surface reaction RuH(ads) + H(ads) → Ru(ads) + H2(ads) on Ru(0001) by rev-vdW-DF2 -> stretched Ru-H bond length in the TS geometry (bond breaking) 2.98 Å, forming H–H bond length in the transition state 1.13 Å, magnitude of the imaginary vibrational wavenumber at the saddle point, slab kept rigid 703 cm⁻¹, Bader charge on the adsorbate in the transition state (net) -0.17 e, zero-point energy correction to the forward activation energy -0.06 eV
RuH2_ads → RuH_ads + H_ads on aluminum-terminated RuAl(100) by rev-vdW-DF2 -> stretched Ru-H bond length in the TS geometry (bond breaking) 2.85 Å, magnitude of the imaginary vibrational wavenumber at the saddle point, slab kept rigid 160 cm⁻¹, Bader charge on the adsorbate in the transition state (net) -2.13 e, zero-point energy correction to the forward activation energy -0.11 eV
surface step RuH2(PF3)3(ads) → RuH(PF3)3(ads) + H(ads) on CsCl-structured RuSi(110) with mixed Ru/Si termination by rev-vdW-DF2 -> stretched Ru-H bond length in the TS geometry (bond breaking) 2.24 Å, magnitude of the imaginary vibrational wavenumber at the saddle point, slab kept rigid 351 cm⁻¹, Bader charge on the adsorbate in the transition state (net) -0.36 e, zero-point energy correction to the forward activation energy -0.05 eV